Computed values

r2SCAN gives In2NSb (space group R3m, No. 160) (remark: doubtful) a mean Fermi velocity of 5.084 10⁵ m/s.
PBEsol predicts that intermetallic ZnCu (space group P63/mmc, No. 194) (remark: doubtful) has a mean Fermi velocity of 9.786 10⁵ m/s.
PBE predicts that CaGe (space group Cmcm) (remark: doubtful) has a mean Fermi velocity of 4.066 10⁵ m/s.
LDA gives intermetallic WNb (space group Pm-3m, No. 221) (remark: doubtful) a mean Fermi velocity of 8.837 10⁵ m/s.